Q: What does r2SCAN give for an As-vacancy defect close to the Al2O3-on-InAs(001) interface (InAs termination: In) (depth 2.0 Å in InAs from interface 1, upper cation-terminated InAs(001)/Al2O3 interface) (remark: one site in one model; one charge is only metastable; includes a wider rearrangement of the stack; the defect moves or rebonds away from this site; the same calculation in HSE06 missed its lab check)?
A: The thermodynamic charge-state transition energy (0/-1) from the valence band top of InAs is 0.73 eV, the thermodynamic charge-state transition energy (-1/-2) from the valence band top of InAs is 1.58 eV and the thermodynamic charge-state transition energy (-1/-3) from the valence band top of InAs is 1.24 eV.